Simulation summary

| formula | space group | system | functional | remark | result | experiment |
|---|---|---|---|---|---|---|
| Ge4SeTe3 | P2/c | (110) surface, 10.4 Å film | optB86b-vdW | doubtful: the cells may differ in a second way, such as a distortion that only some of them made, so their differences needn't come from the stated change | electron affinity (EA) 3.78 eV | - |
| SnTeS4 | C2/m | sheet, 1 layer | HSE12 | - | electron affinity (EA) 4.77 eV | - |
| trigonal CaMgO₆Ru₂ | P312, No. 149 | - | r²SCAN | not the ground state | density of states N(E) averaged over approximately EF ± 0.4 eV 0.399 states/eV per atom; spin polarization ratio near the Fermi energy -16.29 %; maximum site-projected spin moment 0.959 Bohr magnetons | - |
| trigonal LaLi₂NaP₂ (112̄0) surface | P3̄m1, No. 164 | 6.4 Å thick | r²SCAN | - | surface energy σ 1.00 J/m² | - |
| trigonal GeILa | P3̄m1, No. 164 | - | rev-vdW-DF2 | - | density of states N(E) averaged over approximately EF ± 0.4 eV 0.325 states/eV per atom | - |
| MgHgSe2 | Cm | - | MACE-MPA-0 (machine-learned potential) | - | E_form -0.72 eV atom⁻¹ | - |
| orthorhombic FeNb₈ (010) surface | Fmmm, No. 69 | 9.7 Å thick | PBEsol | - | density of states N(E) averaged over approximately EF ± 0.2 eV 1.036 states/eV per atom | - |
| Y2Sc2CSb2 | I4/mmm | - | SOGGA | - | density of states N(E) averaged over approximately EF ± 0.4 eV 0.712 states/eV per atom | - |
| orthorhombic Nb₄Ni₃Pt | Fmm2, No. 42 | - | r²SCAN | doubtful: the cell and its end members may not have kept one structure | energy relative to the composition-weighted average of NbPt and NbNi in their Pmma forms 21.23 meV/atom | - |
| HgI₂ (mercury diiodide) | - | neutral iodine vacancy defect (VI) (site 1 of 3) in a sheet, 24-atom host supercell | SG4 | - | theoretical max. energy gap near EF 1.885 eV; theoretical energy of the lowest unoccupied state relative to the highest occupied state 0.000 eV | - |
| tetragonal Al₈NiY₂ | P4/mmm, No. 123 | neutral aluminum antisite on the yttrium site (AlY), 33-atom host supercell | r²SCAN | - | density of states N(E) averaged over approximately EF ± 0.4 eV 0.317 states/eV per atom | - |
| tetragonal FeMn₂Ni (100) surface | I4̄m2, No. 119 | 5.2 Å thick | SOGGA | doubtful | density of states N(E) averaged over approximately EF ± 0.2 eV 1.283 states/eV per atom; spin polarization ratio near the Fermi energy 4.31 %; maximum site-projected spin moment 3.214 Bohr magnetons | - |
| phi-AgIn₂ | I4/mcm, No. 140 | - | MS0 | doubtful | density of states N(E) averaged over approximately EF ± 0.4 eV 0.348 states/eV per atom | - |
| monoclinic Te (tellurium) | C2, No. 5 | - | rVV10 | doubtful: the gap is so narrow that the bands may be crossed or inverted | theoretical energy gap 0.14 eV | Te (helical chains): band gap 0.33 eV |
| Sc4AsTe3 | I4/mmm | (100) surface, 11.4 Å film | r2SCAN+SOC | doubtful: it includes the strain energy of another functional's geometry | surface energy σ 0.39 J/m² | - |
| orthorhombic Pt₃Si₄Zr₂ | Cmce, No. 64 | - | SevenNet-l3i5 (machine-learned potential) | - | cell volume per atom 15.9 Å³/atom | - |
| InPt₂Ti₂ | - | slab cut parallel to the (100) plane, thickness: approx. 7 Å, indexing: ordered cell, substitution: Pd for outermost Pt | PBEsol | - | ⟨dNN⟩ 2.619 Å; vertical distance between the top and bottom atoms 5.611 Å; nearest-neighbour distance from a substitution site to the rest of the slab 2.681 Å | - |
| InGaAl3P5 | Cm | neutral P vacancy (site 4 of 5), 30-atom cell, from the pure elements | PET-OMat-S (machine-learned potential) | - | formation energy E_f 3.78 eV | - |
| MgZr2Ti | P4/mmm | (110) surface, 4.3 Å film | SOGGA | doubtful: it includes the strain energy of another functional's geometry | surface energy σ 1.59 J/m² | - |
| tetragonal Al₂CrCu | P4/mmm, No. 123 | - | r²SCAN | doubtful: it relaxed to a cell whose proportions differ from the given one's by over 8% | density of states N(E) averaged over approximately EF ± 0.4 eV 0.462 states/eV per atom; spin polarization ratio near the Fermi energy 15.66 %; maximum site-projected spin moment 2.687 Bohr magnetons | - |
| orthorhombic SiO₂ (silicon(IV) oxide) | Pnnm, No. 58 | gallium replacing silicon (GaSi), site fraction 1/16 | r²SCAN | doubtful: the cell isn't fully relaxed | net spin magnetisation per cell 1 Bohr magnetons; maximum site-projected spin moment 0.361 Bohr magnetons | - |
| tetragonal CuGeSr (100) surface | I4₁md, No. 109 | 8.6 Å thick | SG4 | doubtful: it includes the strain energy of another functional's geometry | surface energy σ 1.00 J/m² | - |
| monoclinic Cd₂S₃Se₂Zn₃ | Cm, No. 8 | neutral sulfur vacancy defect (VS) (next to 1 Cd and 3 Zn), 30-atom host supercell | optB88-vdW | - | theoretical max. energy gap near EF 0.935 eV; theoretical energy of the lowest unoccupied state relative to the highest occupied state 0.935 eV | - |
| monoclinic F₅Li₂Mn | C2/c, No. 15 | neutral lithium vacancy defect (VLi), 32-atom host supercell | AM05 | - | net spin magnetisation per cell 1 Bohr magnetons; maximum site-projected spin moment 3.548 Bohr magnetons | - |
| trigonal CN₃Nb₃Zr (112̄0) surface | P3m1, No. 156 | 4.6 Å thick | PBEsol | - | surface energy σ 2.95 J/m² | - |
| monoclinic Ag₂GeHgS₃Te | Cm, No. 8 | - | r²SCAN | - | cell volume per atom 25.0 Å³/atom | - |
| CdSnO2 | P21/m | (110) surface, 8.3 Å film | r2SCAN+D3(BJ)-ATM | - | electron affinity (EA) 3.45 eV | - |
| hexagonal CuIn₃La₃Rh₂ (101̄0) surface | P6̄2m, No. 189 | 13.0 Å thick | r²SCAN | - | vacuum work function 2.63 eV | - |
| tetragonal Au₉CuIn₂ | P4/mmm, No. 123 | cobalt replacing gold (CoAu) (site 4 of 4), site fraction 1/18 | r²SCAN | doubtful | net spin magnetisation per cell 1.827 Bohr magnetons | - |
| tetragonal GeYZr (100) surface | P4/nmm, No. 129 | 4.1 Å thick | r²SCAN | - | ⟨dNN⟩ 2.799 Å; height difference between the highest and lowest nuclei in the film 2.103 Å; shortest interatomic distance d_min 2.777 Å | - |
| tetragonal GaLa₂Ni₂ (100) surface | P4/mbm, No. 127 | 10.8 Å thick | mBEEF | - | vacuum work function 2.54 eV | - |
| mullite-type Bi₂Fe₄O₉ | - | arsenic replacing bismuth (AsBi), site fraction 1/4 | PBEsol | not the ground state; doubtful: the cells may be in different spin or electronic states, so their differences needn't come from the stated change | substitution energy E_sub -0.65 eV | - |